{"formula": "pre-reaction complex of the gas-phase oxidative addition Pt(CH3)2(CO) + NH3 → PtH(CH3)2(NH2)(CO)", "case": "multiplicity = 1", "xc": "ωB97X-D3(BJ)", "entropy at 298 K and 1 bar relative to the separated reactants [J/(mol K)]": -149.0, "total Hirshfeld charge on the first reactant's atoms [e]": -0.23}
{"formula": "α-cristobalite SiO2(101) with 4.9 single silanols per nm²", "case": "band of the O-H stretch of OH bonded to Si (3 modes per cell) at the reacting site before the step O-H* + HfBr4 → O-HfBr3* + HBr, 1.6 nm² cell", "xc": "GGA-PBEsol", "remark": "not checked against measurements; rough, from few k-points", "infrared intensity (per cell, summed over both in-plane directions) [km/mol]": 1200}
{"formula": "second transition state in the aqueous cleavage of the Si-C bond of Si(OH)3-CH2NH2 (a cluster model of a low-k film, as made or after a plasma) by acid hydrolysis with H3O⁺", "case": "3 further explicit waters, etchant at 1 mol/L, associative path; at this point: Si-C breaks and 2 H transfers", "xc": "B3LYP-D4/C-PCM", "Si-C distance (bond to the leaving group) [Å]": 2.767, "magnitude of the imaginary frequency [cm-1]": 369}
{"formula": "gas-phase dissociative ionization e⁻ + ZnEt2(OH2) → ZnEt(OH2) + C2H5⁺ + 2 e⁻", "xc": "r²SCAN-D4//ωB97X-D3(BJ)", "remark": "not checked against measurements", "thermochemical threshold energy at 0 K [eV]": 10.94}
{"formula": "gas-phase addition reaction of WO2Cl2 with H2 giving WH(O)(OH)Cl2", "xc": "transition-state theory with Eckart tunneling on PW6B95-D3(BJ)//ωB97X-D3(BJ)", "remark": "not checked against measurements; may be far slower at low pressure", "log10 of the rate constant in cm³ molecule⁻¹ s⁻¹ (100 °C, high-pressure limit)": -32.6, "log10 of the rate constant in cm³ molecule⁻¹ s⁻¹ (200 °C, high-pressure limit)": -28.4, "log10 of the rate constant in cm³ molecule⁻¹ s⁻¹ (300 °C, high-pressure limit)": -25.6, "log10 of the rate constant in cm³ molecule⁻¹ s⁻¹ (400 °C, high-pressure limit)": -23.6}
{"formula": "gas-phase reaction ScCl2I → ScCl2 + I", "xc": "PBE0-D3(BJ)", "remark": "not checked against measurements", "bond dissociation enthalpy at 298 K [kJ/mol]": 347.1, "reaction entropy at 298 K and 1 bar [J/(mol K)]": 125}
{"formula": "amorphous Ta2O5", "case": "reaction Ta-O + NH3 → Ta-NH2 + H-O of one molecule with one Ta-O bond, at one 2.02 Å bond picked as typical, with the attacked Ta bonded to 6 O, and the leaving O to 2 Ta at an angle of 167° to the bond", "xc": "PBE0-D3(BJ) on r²SCAN+rVV10 geometries", "remark": "a learned potential made the glass; the attacked bond doesn't fully break", "computed gap of the cell at Γ (in the product) [eV]": 5.40}
{"formula": "Si(100)-(2×1) surface with every surface dimer terminated by one H per atom", "case": "etch step H2O2(g) → H2O (near the surface, with no covalent bond to it) + O (on its neighbour Si and the site's own Si), with the surface's Si-Si (the named bond) parted (the first reaction of H2O2 near the Si-Si back bond of (*Si)2SiF2; once the site has reacted with 1 HF), 1.18 nm² supercell", "xc": "transition-state theory on HSE06-D3(BJ)//r²SCAN+rVV10 with a ωB97M-V cluster correction", "remark": "r2SCAN+rVV10 missed its lab check on barriers; another bond may react more easily", "log10 of the rate of crossing the barrier in s⁻¹ (from the gas at 1 Torr, per free site, 25 °C)": -11.4, "log10 of the rate of crossing the barrier in s⁻¹ (from the gas at 1 Torr, per free site, 250 °C)": -5.7, "log10 of the rate of crossing the barrier in s⁻¹ (from the gas at 1 Torr, per free site, 600 °C)": -2.4, "log10 of the rate constant of crossing the barrier in s⁻¹ (from the adsorbed state, 25 °C)": -5.5, "log10 of the rate constant of crossing the barrier in s⁻¹ (from the adsorbed state, 250 °C)": 2.0, "log10 of the rate constant of crossing the barrier in s⁻¹ (from the adsorbed state, 600 °C)": 6.0}
{"formula": "w-AlN", "case": "C-vacancy pair (CN–VN), energetically preferred configuration in each charge state", "xc": "HSE", "remark": "not checked against measurements", "transition level above the valence band top at a hydrostatic volume change of -1.5% (+1/0) [eV]": 1.384, "transition level above the valence band top at a hydrostatic volume change of +1.5% (+1/0) [eV]": 1.522, "transition level above the valence band top at -2% biaxial strain in the (001) plane (+1/0) [eV]": 1.414, "transition level above the valence band top at +2% biaxial strain in the (001) plane (+1/0) [eV]": 1.489, "transition level above the valence band top at -1% strain under uniaxial stress along [100] in the most favourable orientation (+1/0) [eV]": 1.451, "transition level above the valence band top at +1% strain under uniaxial stress along [100] in the most favourable orientation (+1/0) [eV]": 1.457}
{"formula": "gallium zinc oxide (amorphous, 1 Ga per 1 Zn)", "case": "Zn atom (with a share of the trapped electrons; neighbours O at 1.92 and 1.93 Å; nearest metal Zn at 2.44 Å; 4.16 Å from the defect) at interstitial H (charge -1; as a hydroxyl; nearest metals Ga at 2.4 Å, Zn at 2.4 Å, Zn at 2.7 Å, Zn at 3.1 Å and Zn at 3.2 Å)", "xc": "r²SCAN", "remark": "such values missed their lab check; a learned potential made the glass; metals trap two of the electrons, and in HSE06 such forms are almost never as stable as charge +1; includes a lasting rearrangement of the glass", "quadrupole coupling C_Q of ⁶⁷Zn [MHz]": 40.0, "field-gradient asymmetry η": 0.08}
{"formula": "a shorted capacitor of wurtzite AlN (0001) between Ti-ended TiN(111) electrodes", "case": "12 cation planes thick, rock-salt TiN strained to fit the film, abrupt single-domain model", "xc": "spin-polarized r²SCAN+rVV10 on geometries relaxed without spin", "remark": "the same calculation in r2SCAN+rVV10 missed its lab check; sensitive to spin; includes any change in the interface's bonding", "change in the electron barrier on polarization switching (pointing away from the electrode minus toward it) [eV]": -0.20}
{"formula": "the reaction SiClI* → SiCl* + I* on Co/Si-terminated CoSi(100)", "xc": "r²SCAN+rVV10//rev-vdW-DF2", "remark": "the same calculation in rev-vdW-DF2 missed its lab check; the slab's lower magnetic state isn't used", "activation barrier from the adsorbed reactant [eV]": 0.33}